Calculated properties

At the r²SCAN level, perovskite calcium iridate shows a shear modulus of elasticity of 72 GPa and a Young's modulus E of 191 GPa.
At the r2SCAN+U level, TlAl7Cr7GeSb8O48 (Cmm2) shows a shear modulus of elasticity of 111 GPa and a Young's modulus E of 288 GPa.
At the r2SCAN+rVV10 level, cubic Os₃Ga₂Sb₅ (I4̄3m) shows a shear modulus of elasticity of 104 GPa and a Young's modulus E of 253 GPa.
At the r2SCAN+rVV10 level, orthorhombic CsMgSiTe₃ (Pbcn) shows a shear modulus of elasticity of 10 GPa and a Young's modulus E of 25 GPa.
At the GGA-PBEsol level, hexagonal ordered Ti₃In₀.₅Ga₀.₅ (P6̄m2) shows a shear modulus of elasticity of 52 GPa and a Young's modulus E of 137 GPa.
According to r2SCAN+rVV10, CsThPa2O3N3 (C2/m) has a shear modulus of elasticity of 37 GPa and a Young's modulus E of 97 GPa.
At the r²SCAN level, orthorhombic WIr (Pmma) shows a shear modulus of elasticity of 197 GPa and a Young's modulus E of 499 GPa.
At the r²SCAN level, orthorhombic Ni₅Pd (Cmmm) shows a shear modulus of elasticity of 92 GPa and a Young's modulus E of 240 GPa.